HfNb6N7 (space group R-3m, rhombohedral) by LAK => volume 11.4 Å³/atom